HSE06 on r2SCAN geometries run on amorphous InGaZnO4 (cooled at 3 K/ps), O atom (bonded to 1 In, 1 Ga and 1 Zn; to 2 In, 1 Ga and 1 Zn without the defect; 3.13 Å from the defect) at an O vacancy (charge +2; the missing O was bonded to 1 Ga and 2 Zn; nearest metals Ga at 2.0 Å, Zn at 2.1 Å, Zn at 2.7 Å, Ga at 3.1 Å and Ga at 3.1 Å) (remark: such values missed their lab check; a learned potential made the glass; the structure isn't a minimum in HSE06; includes a lasting rearrangement of the glass) finished: ¹⁷O quadrupolar coupling constant C_Q = -4.24 MHz
HSE06 on r2SCAN geometries run on amorphous Ga-Zn oxide (Ga:Zn = 2:1), O atom (bonded to 2 Ga and 1 Zn; 3.06 Å from the defect) at an O vacancy (charge 0; the missing O was bonded to 3 Ga; nearest metals Ga at 1.6 Å, Ga at 1.7 Å, Ga at 2.4 Å, Ga at 2.8 Å and Zn at 3.1 Å) (remark: such values missed their lab check; a learned potential made the glass; includes a lasting rearrangement of the glass; the sign means little, as η is near 1) finished: ¹⁷O quadrupolar coupling constant C_Q = 4.62 MHz
r2SCAN with semicore states run on non-crystalline Ga-Zn oxide of metal composition Ga:Zn = 1:1, O atom (bonded to 2 Ga and 1 Zn at 1.88 to 1.96 Å), defect-free, quenched sample 1 (remark: such values missed their lab check; a learned potential made the glass) finished: ¹⁷O quadrupolar coupling constant C_Q = 4.24 MHz
HSE06 on r2SCAN geometries run on amorphous phase of In-Ga-Zn-O with 2:1:1 cation stoichiometry, O atom (bonded to 1 In, 1 Ga and 1 Zn; 2.84 Å from the defect) at an O vacancy (charge 0; the missing O was bonded to 1 In, 1 Ga and 1 Zn; nearest metals Ga at 1.5 Å, In at 1.7 Å, Zn at 2.0 Å, Ga at 3.1 Å and Zn at 3.5 Å) (remark: such values missed their lab check; a learned potential made the glass) finished: ¹⁷O quadrupolar coupling constant C_Q = 6.50 MHz
LAK on r2SCAN geometries run on non-crystalline In-Ga oxide of metal composition In:Ga = 2:1, O atom (bonded to 1 In and 2 Ga; 3.30 Å from the defect) at an O vacancy holding one H (charge -1; as H on metal; the missing O was bonded to 2 In and 1 Ga; nearest metals In at 1.4 Å, In at 1.9 Å, Ga at 2.2 Å, In at 3.4 Å and In at 3.4 Å) (remark: such values missed their lab check; a learned potential made the glass; metals trap two of the electrons, and in HSE06 such forms are almost never as stable as charge +1) finished: ¹⁷O quadrupolar coupling constant C_Q = 4.94 MHz
LAK on r2SCAN geometries run on amorphous phase of In-Ga-Zn-O with 5:1:6 cation stoichiometry, O atom (bonded to 3 In at 2.10 to 2.17 Å), defect-free, quenched sample 4 (remark: such values missed their lab check; a learned potential made the glass) finished: ¹⁷O quadrupolar coupling constant C_Q = 3.27 MHz
LAK on r2SCAN geometries run on amorphous In-Zn oxide (In:Zn = 1:2), O atom (bonded to 2 In and 2 Zn; 3.66 Å from the defect) at interstitial H (charge +1; as a hydroxyl; nearest metals Zn at 2.5 Å, Zn at 2.5 Å, In at 2.7 Å, In at 2.9 Å and Zn at 3.1 Å) (remark: such values missed their lab check; a learned potential made the glass; includes a lasting rearrangement of the glass; the sign means little, as η is near 1) finished: ¹⁷O quadrupolar coupling constant C_Q = -1.76 MHz
LAK on r2SCAN geometries run on amorphous phase of In-Ga-Zn-O with 10:1:1 cation stoichiometry, O atom (bonded to 4 In; 3.13 Å from the defect) at an O vacancy (charge 0; the missing O was bonded to 4 In; nearest metals In at 1.9 Å, In at 2.1 Å, In at 2.3 Å, In at 2.3 Å and In at 3.4 Å) (remark: such values missed their lab check; a learned potential made the glass) finished: ¹⁷O quadrupolar coupling constant C_Q = -1.71 MHz
r2SCAN run on amorphous phase of In-Ga-Zn-O with 1:4:1 cation stoichiometry, O atom (bonded to 2 Ga and 1 Zn at 1.79 to 1.95 Å), defect-free, quenched sample 2 (remark: such values missed their lab check; a learned potential made the glass) finished: ¹⁷O quadrupolar coupling constant C_Q = 4.67 MHz, EFG tensor asymmetry = 0.58
LAK on r2SCAN geometries run on amorphous phase of In-Ga-Zn-O with 4:2:3 cation stoichiometry, O atom (bonded to 2 In, 1 Ga and 1 Zn at 1.84 to 2.23 Å), defect-free, quenched sample 6 (remark: such values missed their lab check; a learned potential made the glass) finished: ¹⁷O quadrupolar coupling constant C_Q = -3.15 MHz
r2SCAN run on In2O3 with an amorphous structure, O atom (bonded to 3 In; to 4 In without the defect; 2.04 Å from the defect) at interstitial H (charge -1; as a hydroxyl; nearest metals In at 2.6 Å, In at 2.7 Å, In at 3.0 Å, In at 3.1 Å and In at 3.2 Å) (remark: such values missed their lab check; a learned potential made the glass; it may ionize in a larger cell; metals trap two of the electrons, and in HSE06 such forms are almost never as stable as charge +1; includes a lasting rearrangement of the glass) finished: ¹⁷O quadrupolar coupling constant C_Q = 3.18 MHz, EFG tensor asymmetry = 0.31
LAK on r2SCAN geometries run on non-crystalline In-Ga oxide of metal composition In:Ga = 1:2, O atom (bonded to 3 Ga; to 1 In and 2 Ga without the defect; 3.06 Å from the defect) at an O vacancy (charge 0; the missing O was bonded to 1 In and 2 Ga; nearest metals Ga at 1.6 Å, Ga at 1.8 Å, In at 2.2 Å, Ga at 3.2 Å and Ga at 3.5 Å) (remark: such values missed their lab check; a learned potential made the glass) finished: ¹⁷O quadrupolar coupling constant C_Q = 5.05 MHz